First-principles data

G0W0@r²SCAN gives Ba2ZnB6O12 (space group P-1) a computed difference between the direct and fundamental G0W0 band gaps without excitonic effects of 0.32 eV. G0W0@r²SCAN predicts that LaNb3O6 (space group #189) has a computed difference between the direct and fundamental G0W0 band gaps without excitonic effects of 0.57 eV. G0W0@r²SCAN gives N5SiTh2Y (space group #68) a computed difference between the direct and fundamental G0W0 band gaps without excitonic effects of 0.00 eV. G0W0@r²SCAN gives KO3V (space group #4) a computed difference between the direct and fundamental G0W0 band gaps without excitonic effects of 0.10 eV.